DFT results

Formula & Method & Remark & Result \\
\hline
Pt(100)/AlGaN$_{2}$(010) [wurtzite (10-10)] interface & r2SCAN+rVV10 & this method failed a lab check: work of separation & ideal work of separation 3.00 J/m2 \\
P42/mnm TaO2(110) on Pmc21 InGaN2(110) [wurtzite (10-10)] & r2SCAN+rVV10 & this method failed a lab check: work of separation & ideal work of separation 2.23 J/m2 \\
Pnma Co2Si(001) on Cmc21 BaMgF4(010) & r2SCAN+rVV10 & this method failed a lab check: work of separation & ideal work of separation 0.49 J/m2 \\
trigonal Si$_{3}$N$_{4}$(10$\bar{1}$0)/YScO$_{3}$(001) interface & r2SCAN+rVV10 & - & ideal work of separation 4.31 J/m2; shortest distance across the interface 1.68 angstrom; interface dipole potential 4.48 eV \\
P21/m MoTe2(001) on P42/nmc HfO2(101) & r2SCAN+rVV10 & this method failed a lab check: work of separation & ideal work of separation 0.49 J/m2 \\
cubic TaN(100)/PtGeSe(010) interface & r2SCAN+rVV10 & this method failed a lab check: work of separation & ideal work of separation 1.96 J/m2 \\
Fe$_{3}$Al$_{2}$Si$_{4}$(001)/MoO$_{3}$(100) interface & r2SCAN+rVV10 & this method failed a lab check: work of separation & ideal work of separation 2.05 J/m2 \\
Ta$_{4}$AlC$_{3}$(0001)/MgB$_{2}$(0001) interface & r2SCAN+rVV10 & - & ideal work of separation 7.69 J/m2; shortest distance across the interface 2.46 angstrom; contact potential difference Φ(Ta$_{4}$AlC$_{3}$) − Φ(MgB$_{2}$) -1.09 eV \\